DFT results

Sn/Ti site exchange in orthorhombic Ti₂Sn₃ (Cmce) (charge: 0) was studied in r²SCAN, where its energy required to interchange two atoms on nearby lattice sites equals 1.93 eV.